Simulation summary

[SCAN0] tetragonal Mg2TeSO8 (#115) (remark: doubtful: it includes the strain energy of another functional's geometry): mixing enthalpy with respect to F-43m MgSO4 and F-43m MgTeO4 = 14.91 meV/atom